Compound  Symmetry  Case  lab value  Method  Remark  Result
Al2Ni  P-3m1  (11-20) surface, 7.0 Å film  -  GGA-PBE  -  work function 4.15 eV
CoAl (10-10) surface  R-3m  thickness t = 3.9 Å  -  SevenNet-0 (machine-learned potential)  -  surface energy 1.90 J/m²
α-quartz SiO2 (0001) surface  P3_121  thickness t = 9.2 Å  SiO2 (quartz, P3121): mean surface energy 0.78 J/m² (powder)  SevenNet-0+D3(BJ) (machine-learned potential)  -  surface energy 2.42 J/m²
face-centered tetragonal In (001) surface  -  thickness t = 4.6 Å  In (tetragonal, In type, I4/mmm): work function 4.08 eV  PW91  -  work function 3.94 eV
WMoSe2Te2  P-6m2  point defect Ta_W, 1 of 4 replaced  -  rSCAN  doubtful: it includes the strain energy of another functional's geometry  substitution energy -1.13 eV
Tl4In4I3ClBr4  I4mm  -  -  GGA-PBE  -  formation energy -0.74 eV per atom
spinel Ni3S4  -  point defect S_i^{×}, S-rich limit, 28-atom supercell  -  DFT-LDA  doubtful: it includes the strain energy of another functional's geometry  formation energy 1.42 eV
GaAl5P2As4 (010) surface  Cm  thickness t = 18.0 Å  -  TPSS  -  electron affinity 4.30 eV